First-principles data

formula; symmetry; system; functional; surface energy [J/m²]
hexagonal cesium graphite (0001) surface; P6/mmm; -; r²SCAN; 0.21
rhombohedral Mg2AlSbO6 (0001) surface; R3; -; r²SCAN; 1.11
cubic Ca3AuN (221) surface; Pm-3m; -; r²SCAN; 0.87
Ba3PtSe; P3m1; (0001) surface; r²SCAN+rVV10; 0.33
tetragonal Ti3VReCoO (112) surface; I41md; -; r²SCAN; 2.75
rhombohedral Sc2CuAl3 (01-12) surface; R-3m; -; r²SCAN; 1.60
rhombohedral Zn3Ga24N27H2 (0001) surface; R3m; -; r²SCAN; 2.19
LiAlHf2N4; Pc; (10-1) surface; r²SCAN; 1.67